Tl3TeO3F3 (space group R3), Cd substituting for Tl (next to 3 F and 3 O), 1 in 9
functional: PBEsol
total spin moment per cell: 1 Bohr magnetons
maximum atom-resolved spin moment: 0.188 Bohr magnetons

NaLaC2O6 (space group Pmc2_1, No. 26), B_C (site 1 of 2), site fraction 1/8
functional: r2SCAN
remark: doubtful
total spin moment per cell: 1 Bohr magnetons

MnS2O6F2 (manganese(II) fluorosulfate) (space group P-3, No. 147), neutral V_O, periodic cell with 33 atoms
functional: optPBE-vdW
total spin moment per cell: 15 Bohr magnetons
maximum atom-resolved spin moment: 4.533 Bohr magnetons

M'-type yttrium orthotantalate, Cd_Y, site fraction 1/4
functional: r2SCAN
total spin moment per cell: 1 Bohr magnetons
maximum atom-resolved spin moment: 0.165 Bohr magnetons

ordered In0.125Al0.875N (space group Cm, No. 8), neutral V_Al (site 1 of 5), periodic cell with 32 atoms
functional: r2SCAN+rVV10
total spin moment per cell: 3 Bohr magnetons
maximum atom-resolved spin moment: 0.600 Bohr magnetons

CaLa2HfO6 (space group R3), Bi substituting for Hf, 1 in 4
functional: r2SCAN+D3(BJ)-ATM
total spin moment per cell: 1 Bohr magnetons
maximum atom-resolved spin moment: 0.168 Bohr magnetons

HfTi2GeO8 (space group Cm), Bi substituting for Ti (5-fold site), 1 in 6
functional: AM05
total spin moment per cell: 1 Bohr magnetons
maximum atom-resolved spin moment: 0.178 Bohr magnetons

TeO3 (tellurium(VI) oxide) (space group R-3c, No. 167), B_Te, site fraction 1/8
functional: r2SCAN+D3(BJ)-ATM
total spin moment per cell: 1 Bohr magnetons
maximum atom-resolved spin moment: 0.368 Bohr magnetons

Ni6CuAl5 (space group Immm, No. 71), Fe_Ni (next to 6 Al, 2 Cu and 6 Ni), 16.7% Fe-doped
functional: TM
remark: doubtful
total spin moment per cell: 1.245 Bohr magnetons
maximum atom-resolved spin moment: 1.196 Bohr magnetons

SrTa4O11 (space group P6_322, No. 182), Ca_Ta (site 2 of 2), site fraction 1/8
functional: PBEsol+SOC
total spin moment per cell: 2.973 Bohr magnetons
maximum atom-resolved spin moment: 0.402 Bohr magnetons
largest magnitude of the atomic orbital moment μL: 0.006 Bohr magnetons

La3NbO7 (space group Cmcm), Ir substituting for Nb, 1 in 4
functional: PBEsol
total spin moment per cell: 2 Bohr magnetons
maximum atom-resolved spin moment: 0.883 Bohr magnetons

D019 Ni3In, Si_In, site fraction 1/6
functional: HSE12
remark: doubtful
total spin moment per cell: 11.63 Bohr magnetons

In2Ga5AlP8 (space group P3m1, No. 156), neutral V_P (site 3 of 8), periodic cell with 48 atoms
functional: r2SCAN+D4
total spin moment per cell: 1 Bohr magnetons
maximum atom-resolved spin moment: 0.161 Bohr magnetons

Ga3As2Sb (space group R3), neutral Ga vacancy (site 4 of 4), 24-atom cell
functional: r2SCAN
remark: doubtful: the moment doesn't fit the electron count, so bands are partly filled on this k-mesh
total spin moment per cell: 1.522 Bohr magnetons
maximum atom-resolved spin moment: 0.168 Bohr magnetons

Ag2MnF6 (space group C2/m, No. 12), Hg_Ag, site fraction 1/6
functional: r2SCAN
total spin moment per cell: 10 Bohr magnetons
maximum atom-resolved spin moment: 3.418 Bohr magnetons

Rb2CaZnF6 (space group Fm-3m, No. 225), neutral V_F, periodic cell with 40 atoms
functional: MS1
total spin moment per cell: 1 Bohr magnetons
maximum atom-resolved spin moment: 0.192 Bohr magnetons

V3Al (space group Pm-3n, No. 223), Ti_Al, site fraction 1/8
functional: SOGGA
remark: doubtful
total spin moment per cell: 0.001 Bohr magnetons

In4AlP3As2 (space group Imm2, No. 44), neutral V_P (next to 2 Al and 2 In), periodic cell with 30 atoms
functional: r2SCAN
remark: doubtful: the moment doesn't fit the electron count, so bands are partly filled on this k-mesh
total spin moment per cell: 0.556 Bohr magnetons
maximum atom-resolved spin moment: 0.110 Bohr magnetons

In4Ga2AsSb5 (space group P3m1, No. 156), Hg_In (site 2 of 4), site fraction 1/12
functional: PBE0
remark: doubtful
total spin moment per cell: 0.500 Bohr magnetons
maximum atom-resolved spin moment: 0.081 Bohr magnetons

LaLuNb2O8 (space group P2, No. 3), Cl_O (site 1 of 4), site fraction 1/16
functional: PBEsol
total spin moment per cell: 0.995 Bohr magnetons
maximum atom-resolved spin moment: 0.244 Bohr magnetons

ordered Cd0.25Zn0.75O (space group R-3m, No. 166), neutral V_Zn (site 1 of 2), periodic cell with 32 atoms
functional: r2SCAN+rVV10
total spin moment per cell: 2 Bohr magnetons
maximum atom-resolved spin moment: 0.168 Bohr magnetons

GaAl5P3Sb3 (space group Pmm2, No. 25), neutral Ga_P (site 2 of 2), periodic cell with 24 atoms
functional: LDA
remark: doubtful
total spin moment per cell: 0.342 Bohr magnetons
maximum atom-resolved spin moment: 0.100 Bohr magnetons

Hf2TiGeO8 (space group P2/m, No. 10), La_Hf, site fraction 1/4
functional: PBEsol
total spin moment per cell: 1 Bohr magnetons
maximum atom-resolved spin moment: 0.698 Bohr magnetons

ordered Mg0.75Hg0.25Se (space group Pmn2_1, No. 31), Au_Hg, site fraction 1/4
functional: PBEsol
total spin moment per cell: 1 Bohr magnetons
maximum atom-resolved spin moment: 0.232 Bohr magnetons